Calculated properties

| Crystal | Space group | Method | Average force constant of the Ge atoms from the r2SCAN meta-GGA [N/m] |
|---|---|---|---|
| YbMgGe | Pnma | r2SCAN, harmonic | 87 |